r2SCAN+U run on F6MnU [P2_1/m, No. 11] finished: formation enthalpy = -3.61 eV per atom